DFT results

We ran ωB97M-V//ωB97X-D3(BJ) on the gas-phase dissociation SiH3(OMe) → SiH2(OMe) + H (remark: not checked against measurements) and found that its bond dissociation energy D_0 is 3.94 eV. We ran DD-PBE0 on N on O's site in amorphous In-Zn oxide (In:Zn = 1:1) (at an O site originally bonded to Zn at 1.93 Å, Zn at 1.95 Å, In at 2.05 Å, Zn at 2.18 Å) (remark: a learned potential made the glass; not checked against measurements, and a related check on crystals missed; a single hole may be bound too weakly; one site in one model) and found that its U_eff is -0.15 eV. We ran CCSD(T)//ωB97X-D3(BJ) on gaseous TeCl(NEtMe) (name: chloro(ethylmethylamido)tellurium) (remark: not checked against measurements; the ion is at best metastable) and found that its adiabatic IE is 7.79 eV. We ran r2SCAN meta-GGA on the Fe interstitial in low quartz (silica) (total magnetic moment 3 μB for q = -1 and 2 μB for q = -2, metastable configuration at q = -1) and found that its configuration-coordinate difference ΔQ between the q = -1 and q = -2 equilibrium geometries is 4.48 amu^½ Å and its largest single-atom relaxation between charge states -1 and -2 is 0.47 angstrom.